Simulation summary

HSE06 gives the radium aluminum indium telluride RaAlInTe₄ [I222, No. 23] (uniaxial strain ε = -1.2% along [100]) a V/N of 38 Å^3/atom.

optB88-vdW gives TaTi2Co9 [P-3m1] a D(E) averaged from about 0.4 eV below to about 0.4 eV above E_F of 1.306 states/eV per atom.

BLYP gives Sc₄Zn₃Ga intermetallic [R3̄m, No. 166] a D(E) averaged from about 0.2 eV below to about 0.2 eV above E_F of 0.902 states/eV per atom.

PET-OMAD-S (machine-learned potential) predicts that CaBa3 [Fm-3m] has a V/N of 53 Å^3/atom.

HSE06 predicts that the silver cadmium gallium telluride AgCd₂GaTe₄ [I4̄2m, No. 121] (+1% isotropic strain within the (001) plane) has a theoretical energy gap of 1.3 eV.

SCAN+rVV10 predicts that the tungsten ruthenium silicide WRu₂Si [P4/mmm, No. 123] has a ΔH_f of -0.4 eV atom⁻¹.

HLE16 gives SrHe₂TiF₆ [Fm3̄m, No. 225] (lattice fixed to that of CaHe₂TiF₆) a theoretical min. direct gap of 4.888 eV.

HSE06 gives TaMo₈ intermetallic [I4/mmm, No. 139] a lowest zone-center optical phonon frequency (negative if imaginary) of 131.2 cm^-1.

PBEsol predicts that CuPS₃ [P4₂/mnm, No. 136] has a lowest zone-center optical phonon frequency (negative if imaginary) of 39.11 cm^-1.

MACE-MPA-0 (machine-learned potential) predicts that Cd4Zn2SeS3Te2 [C2] (-1.5% biaxial strain in the (001) plane) has a lowest zone-center optical phonon frequency (negative if imaginary) of 32.89 cm^-1.

rSCAN gives D03 YMg₃ [Fm3̄m, No. 225] a theoretical energy gap of 0.0 eV.

mTASK predicts that Ga₄InAgTe₃SSe₄ [Cm, No. 8] has a hole eff. mass (directional harmonic avg.) of 0.782 m_e.

HISS+SOC predicts that ScMo₅ intermetallic [P4/mmm, No. 123] has a theoretical energy gap of 0.0 eV.

WC predicts that Mn₄RhAu₃ intermetallic [I4/mmm, No. 139] (remark: not the ground state) has a theoretical energy gap of 0.0 eV.

PBEsol predicts that K₂SCl₄ [I4/mmm, No. 139] has a lowest zone-center optical phonon frequency (negative if imaginary) of 50.33 cm^-1, a direction-averaged optical dielectric constant of 3.098, an isotropically averaged refractive index n(λ → ∞) of 1.760 and a birefringence (n_e − n_o) of -0.354.

EV93 gives RbClF [I4/mmm, No. 139] (remark: doubtful) a hole eff. mass (directional harmonic avg.) of 4.668 m_e.

HISS gives wurtzite zinc oxide [P6₃mc, No. 186] (uniaxial strain ε = -1% along [112̄0]) a theoretical min. direct gap of 3.460 eV, a strain energy of 0.531 meV atom⁻¹ and a σ_uniaxial (tensile > 0) of -1.447 GPa. Experiment gives unstrained ZnO (adamantine, P63mc) a band gap of 3.3 eV (300 K).

r2SCAN-L predicts that WAu₄ intermetallic [R3̄m, No. 166] has a V/N of 18 Å^3/atom.

LDA+SOC gives MgAuIn intermetallic [F4̄3m, No. 216] a D(E) averaged from about 0.2 eV below to about 0.2 eV above E_F of 0.395 states/eV per atom and a Fermi-surface average of v_F of 10.37 10⁵ m/s.

PBEsol predicts that Sc4Zr2Al2ON [I4/mmm] (on the lattice of Sc4Zr2In2ON) has a D(E) averaged from about 0.2 eV below to about 0.2 eV above E_F of 0.674 states/eV per atom.

PBEsol gives Y4AsSbBi2 [P2/m] a D(E) averaged from about 0.2 eV below to about 0.2 eV above E_F of 0.158 states/eV per atom, a Voigt–Reuss–Hill shear modulus of 38.23 GPa, a polycrystalline Young's modulus (Hill) of 96.15 GPa, a Poisson's ratio (Hill) of 0.258, a polycrystalline P-wave velocity of 4.047 km/s and a speed of sound (shear waves, polycrystal) of 2.312 km/s.

LDA gives Ag₂Y₂TeSSe₂ [Cm, No. 8] a conduction-band effective mass of 0.35 m_e.

optB88-vdW predicts that InGaAl2SbAs3 [Cm] (remark: doubtful: it includes the strain energy of another functional's geometry) has a ΔH_f of -0.3 eV atom⁻¹.

MACE-MPA-0 (machine-learned potential) predicts that BiIn₂Al₂AsSb₂ [Fmm2, No. 42] has a bulk modulus B_0 of 44 GPa.

r²SCAN gives SnCa₄GeP₄ [Cm, No. 8] a conduction-band effective mass of 0.32 m_e.

r2SCAN+D3(BJ)-ATM gives RuIr₃ intermetallic [I4/mmm, No. 139] a D(E) averaged from about 0.2 eV below to about 0.2 eV above E_F of 0.868 states/eV per atom and a Fermi-surface average of v_F of 6.660 10⁵ m/s.

PET-MAD-S 1.6 (machine-learned potential) gives the palladium silver iodide PdAg₂I₆ [P3̄1m, No. 162] a V/N of 32 Å^3/atom.

HSE06 gives AlGa₃PAs₃ [R3m, No. 160] (-1.2% isotropic strain within the (112̄0) plane) a lowest zone-center optical phonon frequency (negative if imaginary) of 53.29 cm^-1.

LDA gives Fe₄Ra₂AsP₃ [Amm2, No. 38] a V/N of 18 Å^3/atom.

r²SCAN predicts that Y3Zn [P4/mmm] has a lattice parameter a of 3.578 Å, a c-axis length of 8.827 Å, a mass density of 4.879 g/cm3 and a mean nearest-neighbour distance of 3.202 Å.

r²SCAN gives NaPS₂ [C2/c, No. 15] a ΔH_f of -0.7 eV atom⁻¹.

HSE06 predicts that SrCa2LaNi [P4/mmm] has a D(E) averaged from about 0.2 eV below to about 0.2 eV above E_F of 0.537 states/eV per atom.